Computed values

| Crystal | System | Functional | E_surf [J/m^2] |
|---|---|---|---|
| high-temperature monoclinic BiO4P | (10-1) facet | r2SCAN+rVV10 | 0.7 |